Simulation summary

crystal & symmetry & case & theory & remark & result \\
\hline
Hf1 Nb1 Ta1 (112̄0) surface & P3m1 & 9.4 Å film & DFT-PBEsol & - & N(E) within ~0.2 eV of E_F 1.357 states/eV per atom \\
Ag2 Pt3 & P3̄m1 & - & DFT-r2SCAN & - & N(E) within ~0.2 eV of E_F 0.737 states/eV per atom \\
In4 La1 Sc1 Y2 (101̄0) surface & R3̄m & 7.6 Å film & DFT-r2SCAN & - & N(E) within ~0.2 eV of E_F 0.630 states/eV per atom \\
Mg2 Y1 (001) surface & I4₁/amd & 6.9 Å film & DFT-r2SCAN & - & N(E) within ~0.2 eV of E_F 0.767 states/eV per atom \\
Co1 Si2 Zr3 (100) surface & Pnma & 10.5 Å film & DFT-PBEsol & - & N(E) within ~0.2 eV of E_F 0.682 states/eV per atom \\
Al2 Co2 Ti1 & - & (100) film, about 11 Å thick & DFT-HSE06 & - & N(E) within ~0.2 eV of E_F 0.281 states/eV per atom; spin polarization P close to the Fermi level 40.15 %; maximum atom-resolved spin moment 1.773 Bohr magnetons \\
Al1 Ir1 Lu1 & P6̄2m & - & r2SCAN+SOC & - & N(E) within ~0.2 eV of E_F 0.576 states/eV per atom \\
Ga1 Rh3 (100) surface & Pmmn & 4.4 Å film & SOGGA & doubtful & N(E) within ~0.2 eV of E_F 1.189 states/eV per atom \\